DFT results

| Crystal | Symmetry | Method | Result |
|---|---|---|---|
| Cs2RhAgH6 | P-3m1 | r2SCAN shifted to the HSE06 gap | ordinary-ray index of refraction at a wavelength of 589 nm 1.91; refractive index for 589 nm light polarised parallel to the c-axis 2.19 |
| Fe2Rh5Pt5 | C2/m | r2SCAN | magnetization M 0.00 Bohr magnetons per atom |
| RbK2GdNb2O8 | P-3m1 | r2SCAN | magnetic polarization J 0.32 T |
| NaYb(SO4)F | C2/c | r2SCAN | NN S–O separation 1.49 Å; NN Na–F separation 2.14 Å; NN Yb–F separation 2.22 Å |
| Ba2Pd3CuSb4 | P-4m2 | r2SCAN | NN Cu–Sb separation 2.72 Å; NN Pd–Sb separation 2.72 Å; NN Ba–Pd separation 3.54 Å |
| BaSb2As | C2/m | r2SCAN+rVV10 | arsenic 4s occupation number per atom 1.7; barycentre of the filled part of the As 4s band referenced to the Fermi energy -11.41 eV; arsenic 4p occupation number per atom 3.5; barycentre of the filled part of the As 4p band referenced to the Fermi energy -3.76 eV |
| Co14Al | P4_2/mnm | r2SCAN | shortest Co–Co bond length 2.25 Å; NN Co–Al separation 2.36 Å |
| MgHf6Rh5 | Immm | r2SCAN | hafnium 5d occupation number per atom 3.0; barycentre of the filled part of the Hf 5d band referenced to the Fermi energy -2.80 eV; rhodium 4d occupation number per atom 8.3; barycentre of the filled part of the Rh 4d band referenced to the Fermi energy -3.26 eV |